First-principles data

HfGe2SiO8 (No. 3) was studied in DFT-PBE, where its compression modulus equals 218 GPa.